Formula  Space group  Theory  Result
Ba3Ag2Al7  R-3m  DFT-r2SCAN  per-atom electron population of the occupied Ba(5p) states 5.9; band center ε_5p − E$_F$ of occupied Ba states -13.43 eV; per-atom electron population of the occupied Ag(4d) states 9.8; band center ε_4d − E$_F$ of occupied Ag states -5.36 eV; per-atom electron population of the occupied Al(3p) states 2.5; band center ε_3p − E$_F$ of occupied Al states -2.45 eV
YIrBi  F-43m  r²SCAN+rVV10  per-atom electron population of the occupied Bi(6p) states 3.4; band center ε_6p − E$_F$ of occupied Bi states -3.03 eV
Zr$_6$PdAu$_5$  C2/m, monoclinic  DFT-r2SCAN  per-atom electron population of the occupied Zr(4d) states 3.1; band center ε_4d − E$_F$ of occupied Zr states -2.21 eV; per-atom electron population of the occupied Pd(4d) states 9.2; band center ε_4d − E$_F$ of occupied Pd states -3.40 eV; per-atom electron population of the occupied Au(5d) states 9.5; band center ε_5d − E$_F$ of occupied Au states -5.31 eV
Y$_3$Zn$_3$Ga$_2$  Cmcm, orthorhombic  DFT-r2SCAN  per-atom electron population of the occupied Y(4d) states 2.2; band center ε_4d − E$_F$ of occupied Y states -1.94 eV; per-atom electron population of the occupied Zn(3d) states 9.9; band center ε_3d − E$_F$ of occupied Zn states -7.36 eV; per-atom electron population of the occupied Ga(4s) states 1.3; band center ε_4s − E$_F$ of occupied Ga states -6.62 eV
HfPdSi  Pnma, orthorhombic  DFT-r2SCAN  per-atom electron population of the occupied Hf(5d) states 3.1; band center ε_5d − E$_F$ of occupied Hf states -2.67 eV; per-atom electron population of the occupied Pd(4d) states 9.2; band center ε_4d − E$_F$ of occupied Pd states -4.21 eV; per-atom electron population of the occupied Si(3p) states 3.1; band center ε_3p − E$_F$ of occupied Si states -3.61 eV
Mg$_2$CoNiAs$_2$  Ibam, orthorhombic  DFT-r2SCAN  per-atom electron population of the occupied Co(3d) states 8.0; band center ε_3d − E$_F$ of occupied Co states -2.07 eV; per-atom electron population of the occupied Ni(3d) states 9.0; band center ε_3d − E$_F$ of occupied Ni states -2.18 eV; per-atom electron population of the occupied As(4s) states 1.7; band center ε_4s − E$_F$ of occupied As states -12.09 eV
Nb$_2$PdPt$_9$  P4/mmm, tetragonal  DFT-r2SCAN  per-atom electron population of the occupied Nb(4d) states 4.0; band center ε_4d − E$_F$ of occupied Nb states -3.98 eV; per-atom electron population of the occupied Pd(4d) states 9.3; band center ε_4d − E$_F$ of occupied Pd states -2.43 eV; per-atom electron population of the occupied Pt(5d) states 8.9; band center ε_5d − E$_F$ of occupied Pt states -3.78 eV
ScPdCuIn  F-43m, cubic  DFT-r2SCAN  per-atom electron population of the occupied In(5s) states 1.2; band center ε_5s − E$_F$ of occupied In states -6.31 eV; per-atom electron population of the occupied In(5p) states 2.7; band center ε_5p − E$_F$ of occupied In states -2.89 eV